Computed values

When F_i in monoclinic ZrO2 (net spin 1 μB at charge 0 and 0 μB at charge -1, in a metastable form at charge 0) is calculated with DFT (r2SCAN) (remark: the host also self-traps holes; such energies were too low in their lab check), the vertical optical transition energy for hole ionization at q = 0 is 2.05 eV. We ran DD-r²SCAN on a vacancy of O in β-Ga2O3 (C2/m) (on the O site with 4 Ga neighbours at a mean 2.01 Å, net spin 0 μB at charge +2 and 1 μB at charge +1, in a metastable form at charge +1) (remark: one charge is never the lowest (negative U); such values missed their lab check) and found that its vertical photoionization energy for electron emission from charge state +1 is 2.12 eV. We ran DFT (r2SCAN) on Mo on Hf's site in monoclinic HfO2 (P21/c) (net spin 1 μB at charge -3 and 0 μB at charge -4, in a metastable form at charge -3) (remark: one charge is never the lowest (negative U); one charge would lose its carrier to a band; such energies were too low in their lab check) and found that its vertical photoionization energy for electron emission from charge state -4 is 0.71 eV. We ran hybrid DFT (HSE06) on P_O in monoclinic InGaZnO4 (#10) (with its cations ordered, on the O site with 2 Ga + 2 Zn neighbours at a mean 2.03 Å, net spin 0 μB at charge +1 and 1 μB at charge 0, in a metastable form at charge +1) (remark: one charge is never the lowest (negative U); such energies were too low in their lab check) and found that its vertical photoionization energy for electron emission from charge state 0 is 2.22 eV and its photon energy of vertical emission on hole capture at charge 0, if radiative is 0.80 eV.